Computed values

Q: What does r2SCAN meta-GGA give for the (411) surface of NiIr8 (space group I4/mmm) (no spin)?
A: The surface energy per unit area is 2.75 J m-2.